At the rev-vdW-DF2 level, an ordered monolayer of the thiol C6H5F9S (R-SH → RS* + H*, R = 1H,1H,2H,2H-perfluorohexyl, H* on a surface anion) on pristine (001) facet of monoclinic-phase HfO2 (remark: not checked against measurements; the surface may rebuild to a lower form; a small difference, which magnifies errors; at one density or more, includes a rearrangement of the surface) shows a ΔE per added molecule (1.90 → 2.53 molecules/nm², ΔE < 0 favorable) of -1.7 eV.
At the r2SCAN+rVV10 on rev-vdW-DF2 geometries level, an ordered monolayer of the phosphonic acid C11H25O3P (R-PO(OH)2 → RPO3H* + ½ H2, R = undecyl) on (111) face of bare platinum (remark: not checked against measurements; a small difference, which magnifies errors; at one density or more, includes a rearrangement of the surface) shows a ΔE per added molecule (4.28 → 5.00 molecules/nm², ΔE < 0 favorable) of -2.4 eV.
At the optB88-vdW on rev-vdW-DF2 geometries level, an ordered monolayer of the carboxylic acid C12H25NO2 (R-COOH → RCOO* + ½ H2, R = 11-aminoundecyl) on (0001) face of bare cobalt (remark: not checked against measurements; a small difference, which magnifies errors) shows a ΔE per added molecule (3.81 → 4.76 molecules/nm², ΔE < 0 favorable) of -2.8 eV and a ΔE per added molecule (4.76 → 5.44 molecules/nm², ΔE < 0 favorable) of -2.3 eV.
At the optB88-vdW on rev-vdW-DF2 geometries level, an ordered monolayer of the carboxylic acid C7H6O2 (R-COOH → RCOO* + ½ H2, R = phenyl) on (110) face of bare niobium (remark: not checked against measurements; a small difference, which magnifies errors; at one density or more, a carboxylate has bent over, and binds through its carbon too) shows a ΔE per added molecule (3.72 → 4.34 molecules/nm², ΔE < 0 favorable) of -3.6 eV and a ΔE per added molecule (4.34 → 5.21 molecules/nm², ΔE < 0 favorable) of -1.1 eV.
At the rev-vdW-DF2 level, an ordered monolayer of the thiol C18H38S (R-SH → RS* + ½ H2, R = octadecyl) on (111) face of bare aluminum (remark: not checked against measurements; a thicker slab binds a little more weakly; a small difference, which magnifies errors) shows a ΔE per added molecule (3.63 → 4.15 molecules/nm², ΔE < 0 favorable) of -1.9 eV and a ΔE per added molecule (4.15 → 4.84 molecules/nm², ΔE < 0 favorable) of -2.4 eV.
According to BEEF-vdW on rev-vdW-DF2 geometries, an ordered monolayer of the alcohol C12H26O (R-OH → RO* + ½ H2, R = dodecyl) on (111) face of bare gold (remark: not checked against measurements; without the herringbone reconstruction; a small difference, which magnifies errors) has a ΔE per added molecule (3.92 → 4.58 molecules/nm², ΔE < 0 favorable) of -0.2 eV and a ΔE per added molecule (4.58 → 5.49 molecules/nm², ΔE < 0 favorable) of 1.1 eV.
According to BEEF-vdW on rev-vdW-DF2 geometries, an ordered monolayer of the phosphonic acid C11H23O3P (R-PO(OH)2 → RPO3H* + H*, R = undec-10-enyl, H* on a surface anion) on adsorbate-free AlN(10-10) (remark: not checked against measurements; a small difference, which magnifies errors; at one density or more, protons moved, so the layer isn't quite the equation's product; at one density or more, the molecules pull a cation off the surface, and may etch it) has a ΔE per added molecule (3.24 → 4.32 molecules/nm², ΔE < 0 favorable) of -3.0 eV.
According to r2SCAN+rVV10 on rev-vdW-DF2 geometries, an ordered monolayer of the thiol C12H23F3S (R-SH → RS* + ½ H2, R = 12,12,12-trifluorododecyl) on (111) face of bare silver (remark: not checked against measurements; without the metal adatoms that real thiolates bind; a small difference, which magnifies errors) has a ΔE per added molecule (3.47 → 3.97 molecules/nm², ΔE < 0 favorable) of -1.9 eV and a ΔE per added molecule (3.97 → 4.63 molecules/nm², ΔE < 0 favorable) of -1.9 eV.